When Ti4InC3 (P63/mmc) is calculated with r2SCAN meta-GGA, the ⟨q_Bader⟩(Ti) is 1.64 e, the ⟨q_Bader⟩(In) is -0.80 e and the ⟨q_Bader⟩(C) is -1.92 e.